formula	system	method	remark	result	expt.
bare Cu(100)	surface Cu atom (bonded to 8 Cu, and to C of the adsorbate; 0.1 Å above the adsorbate-free surface's top heavy atom) beside intact adsorbed pyridine, coverage 0.99 per nm²	RPBE ΔSCF on r2SCAN+rVV10 geometries	its lab check passed, but had no case like this	Cu 2p3/2 binding energy (referenced to the Fermi level, calibrated to one measured line) 932.77 eV; copper 2p3/2 core-electron binding energy shift (ΔCEBE) from the same level in the substrate -0.04 eV	-
Pca2_1 ZrO₂:Sc with 6.25% Sc on the cation sublattice and 1.56% compensating plus 1.56% uncompensated V_O on the O sublattice	stress-free, one quasi-random Zr30Sc2O62 cell, single domain, axis 1 the long one and 3 along the polarization as counted from fluorite	r2SCAN+rVV10	not checked against measurements	piezoelectric strain coefficient d33 -3.0 pm/V; piezoelectric strain coefficient d31 -1.3 pm/V; piezoelectric strain coefficient d32 -2.8 pm/V; piezoelectric strain coefficient d15 -2.0 pm/V; piezoelectric strain coefficient d24 9.6 pm/V; d33,f (clamped film, along c) -4.35 pm/V	-
CH₂NC(ads) → CHNC(ads) + H(ads) on the Ru(0001) surface	-	harmonic transition-state theory on optB88-vdW//rev-vdW-DF2	the same calculation in rev-vdW-DF2 missed its lab check on barriers	log10(kf/s⁻¹) at 200 °C 8.3; log10(kf/s⁻¹) at 300 °C 9.0; log10(kf/s⁻¹) at 400 °C 9.6; log10 kb (s⁻¹ per site, unit coverages) at 300 °C 8.2	-
α-cristobalite SiO2(101) with 4.9 single silanols per nm², after adsorbing 3.7 HCl per nm²	removal of one surface atom as H2O(g), 1.63 nm² cell	RPBE//r2SCAN+rVV10	not checked against measurements; an upper bound	lowest removal energy found among the sites, with any ligands supplied by the surface 0.44 eV	-
tetragonal (P42/nmc) Hf0.5Zr0.5O2 with Lu on 12.5% of the cation sites and compensating vacancies on 3.12% of the O sites	stress-free, one quasi-random Hf14Zr14Lu4O62 cell	r2SCAN+rVV10	-	effective coordination number of O 3.5; average bond length of O 2.163 Å	-
substrate-free ZrO₂ film 7 cation layers thick, cut parallel to the (010) plane of the monoclinic P21/c crystal	bare	one-shot HSE06 on r2SCAN+rVV10 orbitals and geometries	not checked against measurements; the k-mesh can miss a band edge	electron affinity from the bulk CBM, averaged over both surfaces 3.50 eV	-
Si3N4 on the polar faces of Al0.25Ga0.75N	N atom (bonded to 3 Si at 1.71 to 1.80 Å; 0.0 Å from the defect's centre; 3.2 Å into the amorphous Si3N4 from the interface at the metal face (0001) of Al0.25Ga0.75N) at an N dangling bond (backed by two Si) (charge -1; 3.2 Å into the amorphous Si3N4 from the interface at the metal face (0001) of Al0.25Ga0.75N) in a stack	HSE06 ΔSCF	atoms' shifts narrowly missed their lab check; one small model of the interface; the defect has rebonded away from its first site	N 1s chemical shift relative to the same atom in the absence of the defect -1.00 eV	-
amorphous InGaZnO4 of low density (5.53 g/cm³)	O atom (neighbours Zn at 2.01 Å (which has 5 O), Zn at 2.05 Å (4 O), In at 2.16 Å (5 O), In at 2.16 Å (4 O); 3.52 Å from the defect) at an O vacancy (charge +1; the missing O was bonded to 3 In and 1 Zn; nearest metals In at 1.9 Å, Zn at 2.2 Å, In at 2.5 Å, In at 2.8 Å and In at 2.9 Å)	r2SCAN	a learned potential made the glass; this form is never the stable one in HSE06	Ns↑ − Ns↓ in the atom's PAW sphere 0.009 electrons; p-electron spin moment of the atom within its PAW sphere 0.066 electrons	-
gas-phase EI fragmentation pathway HCS + e⁻ → CS + H⁺ + 2e⁻	-	PBE0-D3(BJ)//ωB97X-D3(BJ)	not checked against measurements	thermochemical reaction threshold ΔE(0 K) 16.01 eV	-
beta-titanium(III) chloride	-	r2SCAN+rVV10//rev-vdW-DF2	not checked against measurements; has imaginary modes; open d shells are described poorly without a U	formation energy -1.99 eV atom⁻¹	TiCl3 (phase not stated): formation enthalpy -172.3 kcal/mol (298 K, reduction equilibria)
La-doped m-ZrO₂ (P21/c), 12.5 cat% La, with 3.12% compensating O vacancies	clamped to the polar phase's (001) plane at -2% biaxial strain, in its own lowest orientation, one quasi-random Zr28La4O62 cell	r2SCAN	not checked against measurements	short lattice constant of the pseudocubic cell 5.047 Å; intermediate pseudocubic lattice constant 5.190 Å; longest edge of the pseudocubic cell 5.488 Å	-
hydroxylated m-HfO₂(1̄11) with 2.3 terminal and 2.3 bridging OH groups per nm²	band of the bend of CH bonded to two C (the 6th highest in wavenumber of 9 such; 3 modes per cell) at the reacting site after the step OH* + aniline → NHPh* + H2O, 1.3 nm² cell	PBEsol	such values missed their lab check in r2SCAN+rVV10; the product may have lower forms	intensity-weighted average harmonic wavenumber 968 cm^-1	-
amorphous SiO₂ with a monoclinic HfO₂(001) overlayer	O atom (bonded to 4 Hf at 2.07 to 2.79 Å; 1.9 Å from the defect's centre; 2.2 Å into the monoclinic HfO2 from the interface) at an O vacancy (charge +2; 1.5 Å into the monoclinic HfO2 from the interface) in a stack	HSE06	one small model of the interface	O IAO charge (ground state) -0.82 e	-
p(2×2) buckled-dimer reconstruction of clean Si(100)	etch step SF4(g) → F (on 1 Si) + SF3 (on 1 Si) (SF4 breaking its S-F bond), 1.18 nm² cell	r2SCAN+rVV10	-	ZPE correction to the reactant adsorption energy 0.02 eV; zero-point energy correction to the reaction energy relative to the separated reactants 0.01 eV	-
B1 magnesia	vanadium at the Mg position, neutral, 3 unpaired electrons	r2SCAN	-	separation between the vanadium atom and each of its 6 nearest oxygen atoms 2.14 Å; k_stretch(V–O) for the 6 nearest O atoms 4.9 eV/Å²	-
bare Mo(110)	Si atom (in SiH3; bonded to 3 H, and to 3 Mo of the surface) of the adsorbed product of the step SiH3(NiPr2) → SiH3* + NiPr2*, coverage 0.89 per nm²	r2SCAN on r2SCAN+rVV10 geometries	the product may have lower forms	Bader atomic charge q(Si) in the electronic ground state 1.13 e; net Bader charge of the core-ionized silicon atom, core-hole charge included 0.15 e; Bader electrons gained by the adsorbate upon core-hole creation (overestimates the charge transfer) 1.10	-